Computed values

Within CCSD(T)//ωB97X-D3(BJ), the gas-phase dissociative ionization e⁻ + SiMe(OEt) → Si(OEt)⁺ + CH3 + 2 e⁻ (remark: not checked against measurements) is found to have a 0 K thermochemical limit for the reaction of 9.23 eV.
Within r²SCAN-D4//ωB97X-D3(BJ), the gas-phase dissociative ionization e⁻ + BMe2(NEt2) → BMe(NEt2) + CH3⁺ + 2 e⁻ (remark: not checked against measurements) is found to have a 0 K thermochemical limit for the reaction of 14.15 eV.
the dissociative attachment process e + Nb(O)H₃ → H + Nb(O)H₂⁻ in the gas phase was studied in B2GP-PLYP-D3(BJ)//ωB97X-D3(BJ) (remark: not checked against measurements), where its 0 K thermochemical limit for the reaction equals 1.50 eV.
the gas-phase ion-pair formation e⁻ + AsMe3 → AsMe2⁺ + CH3⁻ + e⁻ was studied in PBE0-D3(BJ)//ωB97X-D3(BJ) (remark: not checked against measurements), where its 0 K thermochemical limit for the reaction equals 10.62 eV.
the gas-phase dissociative ionization e⁻ + Mo(PF3)5 → Mo(PF3)4 + PF3⁺ + 2 e⁻ was studied in B2GP-PLYP-D3(BJ)//ωB97X-D3(BJ) (remark: not checked against measurements), where its 0 K thermochemical limit for the reaction equals 13.09 eV.
Within CCSD(T)//ωB97X-D3(BJ), the gas-phase electron-impact dissociative ionization Sb(SiH$_3$) + e⁻ → Sb⁺ + SiH$_3$ + 2e⁻ (remark: not checked against measurements; an atom's spin-orbit lowering may be too small) is found to have a 0 K thermochemical limit for the reaction of 10.77 eV.
Within r²SCAN-D4//ωB97X-D3(BJ), the gas-phase electron-impact dissociative ionization N(OH) + e⁻ → N⁺ + OH + 2e⁻ (remark: not checked against measurements) is found to have a 0 K thermochemical limit for the reaction of 17.99 eV.
the gas-phase dissociative electron attachment e⁻ + Ru(allyl)I(CO)3 → Ru(allyl)(CO)3 + I⁻ was studied in ωB97M-V//ωB97X-D3(BJ) (remark: not checked against measurements), where its 0 K thermochemical limit for the reaction equals -0.53 eV.
Within ωB97M-V//ωB97X-D3(BJ), dissociative electron ionisation of isolated Zr(NH$_2$) (products: Zr, NH$_2$⁺, 2 e⁻) (remark: not checked against measurements; a ground state's spin is unsure; an atom's spin-orbit lowering may be too small) is found to have a 0 K thermochemical limit for the reaction of 15.07 eV.
Within PBE0-D3(BJ)//ωB97X-D3(BJ), dissociative electron capture by gaseous SiHI$_2$ to give SiI$_2$⁻ and atomic hydrogen (remark: not checked against measurements) is found to have a 0 K thermochemical limit for the reaction of 0.29 eV.
Within r²SCAN-D4//ωB97X-D3(BJ), the gas-phase dissociative electron attachment e⁻ + Nb(OEt)2 → Nb(OEt) + OEt⁻ (remark: not checked against measurements) is found to have a 0 K thermochemical limit for the reaction of 3.41 eV.
the gas-phase ion-pair formation e⁻ + IrCp(CO)(NH3) → IrCp(CO)⁻ + NH3⁺ + e⁻ was studied in r²SCAN-D4//ωB97X-D3(BJ) (remark: not checked against measurements), where its 0 K thermochemical limit for the reaction equals 9.75 eV.
the gas-phase dissociative ionization e⁻ + MeCH=NH → HCNH + CH3⁺ + 2 e⁻ (parent molecule: ethanimine) was studied in B2GP-PLYP-D3(BJ)//ωB97X-D3(BJ) (remark: this method's mean absolute error is over its lab check's limit), where its 0 K thermochemical limit for the reaction equals 13.49 eV.
Within ωB97M-V//ωB97X-D3(BJ), gas-phase Ir(O$_2$CH)⁺ production via e⁻ + Ir(O$_2$CH)$_2$ → Ir(O$_2$CH)⁺ + O$_2$CH + 2e⁻ (remark: not checked against measurements) is found to have a 0 K thermochemical limit for the reaction of 13.09 eV.
the reaction MoHF$_3$(g) + e⁻ → MoF$_3$⁺(g) + H(g) + 2e⁻ was studied in r²SCAN-D4//ωB97X-D3(BJ) (remark: not checked against measurements), where its 0 K thermochemical limit for the reaction equals 11.84 eV.
Within B2GP-PLYP-D3(BJ)//ωB97X-D3(BJ), the gas-phase dissociative electron attachment e⁻ + RuF3(NH2) → RuF2(NH2) + F⁻ (remark: not checked against measurements; a ground state's spin is unsure) is found to have a 0 K thermochemical limit for the reaction of 0.06 eV.
the gas-phase dissociative electron attachment e⁻ + SiH(OMe) → Si(OMe)⁻ + H was studied in CCSD(T)//ωB97X-D3(BJ) (remark: not checked against measurements), where its 0 K thermochemical limit for the reaction equals 2.72 eV.
the gas-phase ion-pair formation e⁻ + Te(vinyl)2 → Te(vinyl)⁻ + C2H3⁺ + e⁻ was studied in CCSD(T)//ωB97X-D3(BJ) (remark: not checked against measurements), where its 0 K thermochemical limit for the reaction equals 9.27 eV.
the reaction WSCl$_2$(g) + e⁻ → WCl$_2$⁺(g) + S(g) + 2e⁻ was studied in ωB97M-V//ωB97X-D3(BJ) (remark: not checked against measurements; a ground state's spin is unsure), where its 0 K thermochemical limit for the reaction equals 13.48 eV.
Within CCSD(T)//ωB97X-D3(BJ), gas-phase negative ion formation via e⁻ + SiH$_3$(NCO) → SiH$_2$(NCO) + H⁻ (remark: not checked against measurements) is found to have a 0 K thermochemical limit for the reaction of 3.20 eV.
Within r²SCAN-D4//ωB97X-D3(BJ), the IrOF$_2$ + F⁺ + 2e⁻ channel in the electron ionization of gas-phase IrOF$_3$ (remark: not checked against measurements) is found to have a 0 K thermochemical limit for the reaction of 20.73 eV.
Within B2GP-PLYP-D3(BJ)//ωB97X-D3(BJ), the gas-phase dissociative ionization e⁻ + InMe(OSiMe3) → InMe + OSiMe3⁺ (rearranged) + 2 e⁻ (remark: not checked against measurements) is found to have a 0 K thermochemical limit for the reaction of 8.65 eV.
the electron-induced heterolytic cleavage SiHF$_2$Cl → SiHF$_2$⁺ + Cl⁻ in the gas phase was studied in PBE0-D3(BJ)//ωB97X-D3(BJ) (remark: not checked against measurements), where its 0 K thermochemical limit for the reaction equals 9.88 eV.
the gas-phase dissociative ionization e⁻ + ScMe2 → ScMe + CH3⁺ + 2 e⁻ was studied in CCSD(T)//ωB97X-D3(BJ) (remark: not checked against measurements), where its 0 K thermochemical limit for the reaction equals 12.31 eV.
the gas-phase dipolar dissociation e⁻ + Rh(OH) → Rh⁺ + OH⁻ + e⁻ was studied in CCSD(T)//ωB97X-D3(BJ) (remark: not checked against measurements; an atom's spin-orbit lowering may be too small), where its 0 K thermochemical limit for the reaction equals 8.68 eV.
Within CCSD(T)//ωB97X-D3(BJ), the reaction AlF$_3$(g) + e⁻ → AlF$_2$⁺(g) + F(g) + 2e⁻ (remark: not checked against measurements) is found to have a 0 K thermochemical limit for the reaction of 15.32 eV.
dissociative electron capture by gaseous AsFCl to give AsF⁻ and atomic chlorine was studied in B2GP-PLYP-D3(BJ)//ωB97X-D3(BJ) (remark: not checked against measurements), where its 0 K thermochemical limit for the reaction equals 2.29 eV.
Within CCSD(T)//ωB97X-D3(BJ), the gas-phase dissociative electron attachment e⁻ + WMe3 → WMe2 + CH3⁻ (remark: not checked against measurements) is found to have a 0 K thermochemical limit for the reaction of 2.89 eV.
gas-phase negative ion formation via e⁻ + AlOI → AlI + O⁻ was studied in B2GP-PLYP-D3(BJ)//ωB97X-D3(BJ) (remark: not checked against measurements), where its 0 K thermochemical limit for the reaction equals 3.11 eV.
Within PBE0-D3(BJ)//ωB97X-D3(BJ), the gas-phase ion-pair formation e⁻ + RuCp(CO) → RuCp⁻ + CO⁺ + e⁻ (remark: not checked against measurements; a ground state's spin is unsure) is found to have a 0 K thermochemical limit for the reaction of 15.93 eV.
Within CCSD(T)//ωB97X-D3(BJ), the gas-phase ion-pair formation e⁻ + Mg(NHMe)2 → Mg(NHMe)⁻ + NHMe⁺ (rearranged) + e⁻ (remark: not checked against measurements) is found to have a 0 K thermochemical limit for the reaction of 8.08 eV.
the gas-phase dissociative ionization e⁻ + RuCp → Ru⁺ + Cp + 2 e⁻ was studied in ωB97M-V//ωB97X-D3(BJ) (remark: not checked against measurements; unsure, as CCSD(T) disagrees; an atom's spin-orbit lowering may be too small), where its 0 K thermochemical limit for the reaction equals 10.21 eV.